{"formula": "a-InGaZnO (In:Ga:Zn = 1:1:2)", "case": "O atom (bonded to 1 In, 1 Ga and 2 Zn; 3.06 Å from the defect) at an O vacancy (charge 0; the missing O was bonded to 2 In, 1 Ga and 1 Zn; nearest metals Ga at 1.6 Å, In at 1.9 Å, Zn at 2.3 Å, In at 2.7 Å and Ga at 3.0 Å)", "xc": "r²SCAN", "remark": "not checked against measurements; a learned potential made the glass; includes a lasting rearrangement of the glass; with the core hole its sign may differ", "initial-state O 1s binding-energy shift (relative to its element's mean in the defect-free film) [eV]": 0.13, "initial-state O 1s binding-energy shift (relative to the same atom without the defect) [eV]": -0.19}